Computed values

At the harmonic transition-state theory on rev-vdW-DF2 level, the reaction CCHCHC(C)C* → CCHCHCC* + C* on Ru(10-15) (remark: this method missed its lab check on barriers) shows a log₁₀ of the forward rate constant k_f (s⁻¹) at 200 °C of 1.9, a log₁₀ of the forward rate constant k_f (s⁻¹) at 300 °C of 3.9, a log₁₀ of the forward rate constant k_f (s⁻¹) at 400 °C of 5.4 and a log₁₀(k_−1/s⁻¹), reverse step, per site with θ = 1 for each reacting adsorbate, T = 300 °C of -5.1.

According to harmonic transition-state theory on rev-vdW-DF2, decomposition of adsorbed Mo(C₆H₆)(CO) to adsorbed Mo(C₆H₆) and adsorbed CO on Mo(110) with 8.0 preadsorbed O atoms per nm² (1.12 nm² cell) (remark: this method missed its lab check on clean surfaces' barriers; the layer rearranges into a higher form than its reference, and a lower one may exist; the barrier may be too high, as the path starts above the reactants' lowest state) has a log₁₀ of the forward rate constant k_f (s⁻¹) at 200 °C of 0.2, a log₁₀ of the forward rate constant k_f (s⁻¹) at 300 °C of 2.3 and a log₁₀ of the forward rate constant k_f (s⁻¹) at 400 °C of 3.8.